Ag<sub>2</sub>As<sub>4</sub>Mg<sub>2</sub>Sr<sub>3</sub> (space group P-3m1, #164) by DFT (PBEsol) → Voigt–Reuss–Hill shear modulus 35.93 GPa, Hill Young's modulus E<sub>H</sub> 88.22 GPa, C<sub>11</sub> 118.4 GPa, C<sub>12</sub> 41.94 GPa, C<sub>13</sub> 26.35 GPa, C<sub>33</sub> 76.13 GPa
AsAuCu<sub>2</sub>Se<sub>4</sub> (space group P-42m, #111) by PET-OMAD-S (machine-learned potential) → Voigt–Reuss–Hill shear modulus 21.11 GPa, Hill Young's modulus E<sub>H</sub> 56.26 GPa, C<sub>11</sub> 87.90 GPa, C<sub>12</sub> 41.01 GPa, C<sub>13</sub> 41.02 GPa, C<sub>33</sub> 82.46 GPa